Simulation summary

| formula | symmetry | system | method | remark | result |
|---|---|---|---|---|---|
| Ga4B2As5Sb | P3m1 | Sn_{As} defect (site 4 of 5), 6.67% Sn-doped | SCAN+rVV10 | - | calculated energy separation between the highest filled and lowest empty states 0.000 eV |
| CsZn2BO3Cl2 | R32 | neutral B_{i} defect, cell size N_atoms = 36 | HISS | - | calculated energy separation between the highest filled and lowest empty states 2.623 eV; net spin magnetic moment per cell 1 μ_B; largest single-site spin moment (m_max) 0.114 μ_B |
| Bi2Sb2S3 | R-3m | neutral v_{S} defect (6-fold site), cell size N_atoms = 28 | HSE06+D3(BJ) | - | calculated energy separation between the highest filled and lowest empty states 0.044 eV |
| β-Ge3N4 | P63/m | Re substituting for Ge, 1 in 18 | M11 | - | calculated energy separation between the highest filled and lowest empty states 7.073 eV; net spin magnetic moment per cell 1 μ_B; largest single-site spin moment (m_max) 0.887 μ_B |
| In2Ga4P3Sb3 | P3m1 | neutral v_{P} defect (next to 1 Ga and 3 In), cell size N_atoms = 48 | MS-B86bl | - | calculated energy separation between the highest filled and lowest empty states 0.000 eV |
| GaAl7P8 (gallium aluminum phosphide) | P3m1 | neutral Al_{P} defect (site 3 of 8), cell size N_atoms = 48 | GGA-PBEsol | doubtful | calculated energy separation between the highest filled and lowest empty states 0.000 eV |
| W3MoS5Te3 | P3m1 | - | LAK | - | calculated energy separation between the highest filled and lowest empty states 0.000 eV |
| Al2Te2ClBr | Cm | neutral v_{Cl} defect, cell size N_atoms = 36 | DFT-LDA | - | calculated energy separation between the highest filled and lowest empty states 0.539 eV |
| ScAgH4Cr2O10 | P-1 | neutral v_{O} defect (site 3 of 5), cell size N_atoms = 36 | N12-SX | - | calculated energy separation between the highest filled and lowest empty states 2.027 eV; net spin magnetic moment per cell 2 μ_B |
| SnGe5Se3Te3 | Cm | - | GGA-PBEsol | - | calculated energy separation between the highest filled and lowest empty states 0.185 eV; calculated maximum gap around the Fermi energy 0.417 eV |
| CsSbCl6 | R-3 | - | evGW0@r2SCAN | - | calculated energy separation between the highest filled and lowest empty states 5.193 eV |
| Ti3Ni4Ge2Si2 | C2/m | Au substituting for Ni, 1 in 12 | rev-vdW-DF2 | - | calculated energy separation between the highest filled and lowest empty states 0.000 eV |